## bare Cu(111) versus amorphous SiO2 with 4.1 OH per nm², initial uptake of HfCl4 after the inhibitor 1,2,4-triazole (100 Pa; a layer with a one-molecule gap in each cell wherever it stays), precursor at 10 Pa
transition-state theory on optB88-vdW//r2SCAN+rVV10 (no better than guessing on published processes) results
remark: r2SCAN+rVV10 missed its lab check on sticking probabilities; first steps on ideal surfaces, not a film's selectivity; one patch of a glass that a learned potential made; the slab has a lower form; this approach missed its lab check on selectivity; uptake on Cu(111) may be too high
decadic logarithm of the uptake rate ratio r(Cu(111))/r(SiO₂) at 150 °C: 0.0